Calculated properties

At the DD-PBE0 on HSE06 geometries level, a complex of a Mg dopant on a Si site and a vanadium dopant on a Si site in 4H-silicon carbide (4H phase, net charge +1, total spin 1, silicon h site and silicon k site, approximate point group Cs) shows a net spin on all the C atoms of 1.82 electrons, a net spin on all the Mg atoms of 0.10 electrons, a net spin on all the Si atoms of 0.09 electrons and a net spin on all the V atoms of -0.01 electrons.
At the PBEsol on HSE06 geometries level, the nitrogen–vacancy centre (N(C)–V(C)) in C (carbon) (space group Fd-3m, cubic) (charge state 0, total spin 1/2, point group approx. Cs) (remark: may be spin-contaminated) shows a net spin on all the C atoms of 0.98 electrons and a net spin on all the N atoms of 0.02 electrons.